DFT results

DFT-r2SCAN predicts that Ba2TmRuO6 (space group Fm-3m) (at 600 K) has a lattice thermal conductivity of 3.6 W/(m K), an isotopically pure lattice thermal conductivity of 3.7 W/(m K), a lattice thermal conductivity in 100 nm grains of 2.9 W/(m K), a lattice thermal diffusivity of 1.3 mm²/s, an isochoric heat capacity of 2.75 MJ/(m³ K) and a heat capacity weighted anharmonic linewidth percent of frequency of 3.8.

r2SCAN+rVV10 gives BaCuInSe3 (barium copper indium selenide) (space group Cmcm) (for T = 300 K) a lattice thermal conductivity (a) of 1.8 W/(m K), a lattice thermal conductivity (b) of 0.84 W/(m K) and a lattice thermal conductivity (c) of 0.85 W/(m K).